Computed values

With CAM-B3LYP, we obtain for Al3 In1 S6 (space group Cm) ((001)-plane biaxial strain: +3%) a theoretical minimum vertical band gap of 6.407 eV.